MS-PBEl gives the (010) surface of AlCu (space group P21/m) (6.0 Å film) a workfunction of 4.6 eV.
HSEsol gives a (010) film of Ir2Pt (about 12 Å thick) a workfunction of 5.9 eV.
optB88-vdW predicts that rhombohedral tantalum vanadium molybdenum carbide TaVMoC2(11-20) (space group R3m) (4.5 Å film) has a workfunction of 4.1 eV.
GGA-PBEsol predicts that hexagonal CN2Nb3(10-10) (space group P-62m) (4.4 Å film) has a workfunction of 3.8 eV.
DFT-LDA gives rhombohedral Ti-Au-Zn compound TiAu3Zn3(10-11) (space group R-3) (11.0 Å film) a workfunction of 4.4 eV.
r²SCAN predicts that monoclinic PtSeTe(010) (space group P21/m) (9.8 Å film) has a workfunction of 5.0 eV.
BEEF-vdW gives orthorhombic titanium molybdenum carbide Ti3MoC3(001) (space group Cmcm) (8.6 Å film) a workfunction of 4.4 eV.
GGA-PBEsol predicts that a film, in (001) orientation, of Hf-Zr-Rh compound HfZr2Rh3 (about 15 Å thick (on the ordered crystal's own axes), with Co for the outermost Rh) has a workfunction of 3.8 eV.
DFT-LDA gives orthorhombic Sc-Ir-Al compound ScIrAl2(001) (space group Cmcm) (3.5 Å film) a workfunction of 3.6 eV.
HSE predicts that orthorhombic Sc-Ir-Co compound Sc6IrCo5(010) (space group Cmmm) (19.7 Å film) has a workfunction of 3.9 eV.
GGA-PBEsol gives orthorhombic Ti-Rh compound Ti7Rh(100) (space group Immm) (4.6 Å film) a workfunction of 3.6 eV.
optPBE-vdW predicts that monoclinic indium telluride In2Te(001) (space group C2/m) (12.4 Å film) (remark: doubtful) has a workfunction of 4.4 eV.
r2SCAN+rVV10 gives tetragonal V-Ru-Ni compound V4Ru4Ni5(100) (space group I4/m) (13.8 Å film) a workfunction of 4.3 eV.
r²SCAN predicts that the (10-10) surface of HfRhGe (space group P-62m) (11.3 Å film) has a workfunction of 4.0 eV.
GGA-PBEsol gives cubic Mg-Y-Pd-Au compound MgYPdAu(110) (space group F-43m) (11.9 Å film) a workfunction of 3.4 eV.
HSE gives the (001) surface of Zr2IrP (space group P21/m) (7.1 Å film) a workfunction of 2.4 eV.